First-principles data

PbZnS2 (Cm) / rev-vdW-DF2 / m_h* (harmonic average over directions) 0.446 m_0
Hf3TiO8 (P-4m2) / revPBE (remark: doubtful) / m_h* (harmonic average over directions) 1.207 m_0
LaYBr3Cl3 (P-6), +2.25% biaxial strain in the (0001) plane, other dimensions held / DFT (r2SCAN) (remark: doubtful) / m_h* (harmonic average over directions) 1.125 m_0
InCu2GaO4 (P-3m1) / mBJ (remark: doubtful) / m_h* (harmonic average over directions) 3.785 m_0
BaHgO2 (R-3m), +0.8% strain applied along the [1-100] axis / DFT-LDA (remark: doubtful) / m_h* (harmonic average over directions) 1.157 m_0
ScBi2GaO6 (R-3), (0001) plane strained biaxially by -3%, remaining dimensions unchanged / DFT (r2SCAN) / m_h* (harmonic average over directions) 1.487 m_0
WMoO6 (Pmm2), +1.5% strain applied along the [001] axis / MS2 (remark: doubtful) / m_h* (harmonic average over directions) 1.635 m_0
CsInP2S6 (Imm2) / mBJ / m_h* (harmonic average over directions) 0.950 m_0